DFT results

* tetragonal Fe2PtGe in P4/mmm, tetragonal: r2SCAN V/N 13.6 Å^3/atom
* triclinic Zn8In3Ga5O20 in P1, triclinic: r2SCAN bulk elastic modulus 165 GPa